When a sheet of HfTaS2Se2 (Cm) (2 layers) is calculated with r²SCAN+D3(BJ), the E_vac − EF is 5.32 eV.